DFT results

At the DFT (r2SCAN) level, SnTiSr2O6 (P21/c) shows a density of 5.78 g/cm³, an energy above competing phases of 7 meV/atom and a cohesive energy of 5.82 eV/atom.
According to r²SCAN+D3, Nb2TaS6 (R-3m) has a net moment of 0.00 μB per atom.
According to DFT (r2SCAN), Mo2AlTlO8 (P-3m1) has a theoretical band gap of 4.35 eV.
At the DFT (r2SCAN) level, FeTlS2 (Cc) shows an energy of formation of -0.56 eV per atom.